orthorhombic PtMn5 (No. 65) by DFT-r2SCAN → average DOS within approximately ±0.4 eV of the Fermi level 0.796 states/eV per atom, largest local spin magnetic moment μ_spin 3.272 Bohr magnetons